{"compound": "cubic Na10Be4Si4O17", "space_group": "P-43m", "method": "r2SCAN", "powder SHG coefficient [pm/V]": 0.22, "d_max for E(2ω) ∥ E(ω) [pm/V]": 0.31, "refraction index": 1.565, "Miller's delta [pm/V]": 0.074}
{"compound": "tetragonal ZnCoGeO4", "space_group": "P4122", "method": "r²SCAN+U", "root-mean-square displacement of Zn along one axis at 298 K [Å]": 0.072, "root-mean-square displacement of Co along one axis at 298 K [Å]": 0.068, "root-mean-square displacement of Ge along one axis at 298 K [Å]": 0.057, "root-mean-square displacement of O along one axis at 298 K [Å]": 0.069}
{"compound": "hexagonal tungsten nitride W5N6", "space_group": "P63/mcm", "method": "r2SCAN", "wavenumber shift per unit pressure of the highest-lying mode [cm-1/GPa]": 3.1, "mode gamma of the highest-energy phonon": 1.54, "minimum mode Grüneisen parameter γ_min (ω ≥ 50 cm-1)": 0.74, "volumetric elastic modulus [GPa]": 352}
{"compound": "cubic Ba2AlSbO6", "space_group": "Fm-3m", "method": "r2SCAN", "wavenumber ν̃ of the most intense IR line [cm^-1]": 306, "IIR of the strongest band [km/mol]": 6571, "total infrared absorption intensity [km/mol]": 8610, "highest polar LO phonon frequency [cm^-1]": 675}
{"compound": "monoclinic manganese gallium oxide MnGa4O8", "space_group": "C2/m", "system": "at 600 kelvin", "method": "r²SCAN+U", "lattice thermal conductivity [W/(m K)]": 8.0, "isotopically pure lattice thermal conductivity [W/(m K)]": 8.0, "phonon thermal conductivity κph in grains of size 100 nm [W/(m K)]": 5.7, "thermal diffusivity of the lattice [mm²/s]": 2.3, "volumetric heat capacity at constant volume [MJ/(m³ K)]": 3.47, "heat-capacity-weighted mean anharmonic linewidth relative to frequency (%)": 2.8}
{"compound": "orthorhombic Sr-Mg-Sn compound SrMgSn", "space_group": "Pnma", "method": "r²SCAN + spin-orbit coupling", "remark": "The undoped crystal's own electrons and holes change the coefficient by 10 μV/K or more up to 10¹⁹ per cm³ at 300 K, up to 10²⁰ at 600 K and up to 10²⁰ at 900 K, and the second set's often at heavier doping and lower temperature too. Those values, of which some even have their sign reversed, hang on the overlap, and on giving electrons and holes the same relaxation time. r2SCAN can close a real gap. HSE06 gives these bands no gap", "ratio of a-axis electrical conductivity to relaxation time at room temperature without doping [×10¹⁸ per Ω m s]": 2.4, "ratio of a-axis electrical conductivity to relaxation time at 600 K without doping [×10¹⁸ per Ω m s]": 4.8, "ratio of a-axis electrical conductivity to relaxation time at 900 K without doping [×10¹⁸ per Ω m s]": 7.8, "conductivity-to-relaxation-time ratio (undoped, b direction, 300 K) [×10¹⁸ per Ω m s]": 4.5, "conductivity-to-relaxation-time ratio (undoped, b direction, 600 K) [×10¹⁸ per Ω m s]": 8.7, "conductivity-to-relaxation-time ratio (undoped, b direction, 900 K) [×10¹⁸ per Ω m s]": 14}
{"compound": "orthorhombic magnesium molybdenum nitride Mg3MoN4", "space_group": "Pmn21", "method": "r2SCAN", "r2SCAN band gap at room temperature [eV]": 2.92}
{"compound": "tetragonal V-Pt compound VPt8", "space_group": "I4/mmm", "method": "r2SCAN", "root-mean-square displacement of V along one axis at 0 K [Å]": 0.044, "root-mean-square displacement of Pt along one axis at 0 K [Å]": 0.029}